DFT results

At the SCAN+rVV10 level, Cs2CuAgPo2 (P-4m2) (remark: doubtful: it includes the strain energy of another functional's geometry) shows a ΔH_mix relative to CsAgPo (P4/nmm) and CsCuPo (P4/nmm) of 19.70 meV per atom.